Simulation summary

## ordered Hf₁.₅Zr₀.₅CS in #187, P-6m2 site ordering, fraction of unlike pairs = 20%
r2SCAN results
formation energy: -1.6 eV/atom